Calculated properties

formula  symmetry  case  functional  result
MnRhAs  P6_3mc  -  PET-OMat-S (machine-learned potential)  modulus of rigidity (Hill average) 25.34 GPa; E_VRH 70.98 GPa; c11 177.8 GPa; c12 137.2 GPa; c13 92.16 GPa; c33 122.7 GPa
scandium(III) selenide  R-3m  two-dimensional structure, N = 2 layers  rVV10  electron affinity (EA) 5.01 eV